DFT results

compound; space group; system; theory; energy of formation [eV]
Ta3Nb5P8; P1; neutral Nb vacancy (site 1 of 3), 32-atom cell, from the pure elements; PET-OMat-S (machine-learned potential); 3.82